Simulation summary

non-crystalline InGaZnO4 formed by cooling at 270 kelvin per picosecond, Zn atom (bonded to 5 O; 3.55 Å from the defect) at interstitial H (charge +1; as a hydroxyl; nearest metals Ga at 2.3 Å, In at 2.5 Å, Ga at 2.5 Å, Zn at 2.6 Å and Ga at 2.7 Å) by DFT-r2SCAN (remark: such values missed their lab check; a learned potential made the glass; the sign means little, as η is near 1) -> QCC C_Q for Zn-67 -18.8 MHz, ηQ 0.99